formula & system & functional & remark & result \\
\hline
germanium dangling bond with three silicon neighbors near the interface between SiO2 and relaxed Si0.75Ge0.25(001) & 0.5 Å into the Si0.75Ge0.25 from interface 2, total charge 0, reaction: Ge• + HCl → Ge-Cl + H & r²SCAN + harmonic transition-state theory & one path at one site in one model; the released atom ends up bonded, not free; only H's modes are counted, with one too many at the saddle; no tunnelling; not checked against measurements & kinetic isotope effect on the forward rate, hydrogen over deuterium (at 125 °C) 1.3; kinetic isotope effect on the forward rate, hydrogen over deuterium (at 400 °C) 1.1; kinetic isotope effect on the reverse rate, hydrogen over deuterium (at 125 °C) 0.7; kinetic isotope effect on the reverse rate, hydrogen over deuterium (at 400 °C) 0.9 \\
an N vacancy near the interface of pseudomorphic Al0.25Ga0.75N on GaN(0001) & 4.2 Å into the GaN from interface 1, the Ga face, (0001), of GaN against Al0.25Ga0.75N, total charge +2, reaction: H in the N vacancy → the vacancy + H on a nearby anion & r²SCAN + harmonic transition-state theory & one path at one site in one model; only H's modes are counted; no tunnelling; not checked against measurements & kinetic isotope effect on the forward rate, hydrogen over deuterium (at 125 °C) 1.1; kinetic isotope effect on the forward rate, hydrogen over deuterium (at 400 °C) 1.3 \\
N dangling bond bonded to two Ga and one Al, close to the interface of SiO2 on polar Al0.25Ga0.75N faces & 0.8 Å into the Al0.25Ga0.75N from interface 2, the N face, (000-1), of Al0.25Ga0.75N against SiO2, total charge 0, reaction: N-H → bare N + H on a nearby anion & r²SCAN + harmonic transition-state theory & one path at one site in one model; only H's modes are counted, with one too many at the saddle; no tunnelling; not checked against measurements & kinetic isotope effect on the forward rate, hydrogen over deuterium (at 125 °C) 2.8; kinetic isotope effect on the forward rate, hydrogen over deuterium (at 400 °C) 1.7; kinetic isotope effect on the reverse rate, hydrogen over deuterium (at 125 °C) 2.7; kinetic isotope effect on the reverse rate, hydrogen over deuterium (at 400 °C) 1.7 \\
regular Al–O bond near the Al2O3/GaN(0001) interface & 1.1 Å into the amorphous Al2O3 from interface 2, the N face, (000-1), of GaN against Al2O3, total charge 0, reaction: among the atoms of Al-O + HF, a step that breaks Al-O and O-H and forms Al-O and O-H & r²SCAN + harmonic transition-state theory & one path at one site in one model; a more direct path may be much lower; more than one step, with one saddle converged; only H's modes are counted; no tunnelling; not checked against measurements & kinetic isotope effect on the forward rate, hydrogen over deuterium (at 125 °C) 2.2; kinetic isotope effect on the forward rate, hydrogen over deuterium (at 400 °C) 1.8; kinetic isotope effect on the reverse rate, hydrogen over deuterium (at 125 °C) 1.9; kinetic isotope effect on the reverse rate, hydrogen over deuterium (at 400 °C) 1.6 \\
oxygen vacancy (V_O) in the vicinity of the Al2SiO5/GaN(0001) interface & 1.1 Å into the amorphous Al2SiO5 from interface 2, the N face, (000-1), of GaN against Al2SiO5, total charge +1, reaction: H in the O vacancy → the vacancy + H on a nearby anion & r²SCAN + harmonic transition-state theory & one path at one site in one model; may include a change elsewhere in the stack; only H's modes are counted; no tunnelling; not checked against measurements & kinetic isotope effect on the forward rate, hydrogen over deuterium (at 125 °C) 1.7; kinetic isotope effect on the forward rate, hydrogen over deuterium (at 400 °C) 1.5; kinetic isotope effect on the reverse rate, hydrogen over deuterium (at 125 °C) 4.1; kinetic isotope effect on the reverse rate, hydrogen over deuterium (at 400 °C) 2.4 \\
threefold-coordinated Ge with two Si and one Ge neighbours and an unpaired dangling bond, near SiO2 on relaxed Si0.25Ge0.75(001) & 0.9 Å into the Si0.25Ge0.75 from interface 1, total charge 0, reaction: Ge-H → bare Ge + H on a nearby anion & r²SCAN + harmonic transition-state theory & one path at one site in one model; only H's modes are counted; no tunnelling; the same calculation in HSE06 missed its lab check & kinetic isotope effect on the forward rate, hydrogen over deuterium (at 125 °C) 2.1; kinetic isotope effect on the forward rate, hydrogen over deuterium (at 400 °C) 1.7 \\